First-principles data

With BLYP, we obtain for monoclinic Ba(N3)2 (space group P21/m) (remark: of the electrons alone, at long wavelengths) a refractive index of 1.70 and a birefringence of 0.312. With r2SCAN+D3, we obtain for LiMgPO4 (space group Pnma) (remark: of the electrons alone, at long wavelengths) a refractive index of 1.61 and a birefringence of 0.0188. With r²SCAN, we obtain for tetragonal SrMoO4 (remark: of the electrons alone, at long wavelengths) a refractive index of 1.86 and a birefringence of 0.00171. Measurements on SrMoO4 (I41/a) find a refractive index of 1.91 (at 589 nm). With GGA-PBE, we obtain for monoclinic BaGa2Ge2O8 (space group P21/c) (remark: of the electrons alone, at long wavelengths) a refractive index of 1.75 and a birefringence of 0.0274. Calculations on Al2Mo3O12 (space group P21/c) with LDA (remark: of the electrons alone, at long wavelengths) yield a refractive index of 1.82 and a birefringence of 0.0236. With r2SCAN with independent particles and HSE06's gap, at 589 nm, we obtain for cubic BaSnO3 (space group Pm-3m) (based on the r2SCAN crystal structure) a refractive index of 2.06 and a birefringence of 0.000. In experiments on it, the refractive index is 1.94 (cubic perovskite, single crystal, at 1000 nm). With r2SCAN+rVV10 with independent particles and r2SCAN+rVV10's gap, we obtain for bismuthinite (Bi2S3) (space group Pnma) (on the r2SCAN+rVV10 structure) (remark: at long wavelengths) a refractive index of 3.57 and a birefringence of 0.312. Calculations on Ca2AlNbO6 (space group P21/c) (on the r2SCAN+D4 structure) with r²SCAN (remark: of the electrons alone, at long wavelengths) yield a refractive index of 2.06 and a birefringence of 0.0164. Calculations on eskolaite (Cr2O3) with PBE+U (remark: of the electrons alone, at long wavelengths) yield a refractive index of 2.54 and a birefringence of 0.0660. When Cr2O3 (R-3c) is measured, the refractive index is 2.5 (at 671 nm). Calculations on perovskite KTaO3 with r2SCAN0 (remark: of the electrons alone, at long wavelengths) yield a refractive index of 2.07 and a birefringence of 0.000. In experiments on KTaO3 (Pm-3m), the refractive index is 2.24 (cubic, single crystal, at 623 nm). With r²SCAN, we obtain for gamma(H)-Bi2MoO6 (remark: of the electrons alone, at long wavelengths) a refractive index of 2.25 and a birefringence of 0.0254. Calculations on weissbergite (TlSbS2) (space group P-1) with revPBE (remark: of the electrons alone, at long wavelengths) yield a refractive index of 2.31 and a birefringence of 1.20. Calculations on brucite Mg(OH)2 (space group P-3m1) with BLYP (remark: of the electrons alone, at long wavelengths) yield a refractive index of 1.57 and a birefringence of 0.00118. When it is measured, the refractive index is 1.58 (brucite, at 589 nm) and the size of the birefringence is 0.021 (brucite, single crystal, at 589 nm, maximum birefringence). With r2SCAN with independent particles and G0W0's gap, we obtain for chalcopyrite ZnSnP2 (space group I-42d) (based on the r2SCAN crystal structure) (remark: at long wavelengths) a refractive index of 3.15 and a birefringence of 0.0218. Calculations on tetragonal BaNd2CuO5 (space group P4/mbm) with HSE06 (remark: of the electrons alone, at long wavelengths) yield a refractive index of 2.11 and a birefringence of 0.0254. With LDA, we obtain for calciotantite (CaTa4O11) (remark: of the electrons alone, at long wavelengths) a refractive index of 2.28 and a birefringence of 0.0820.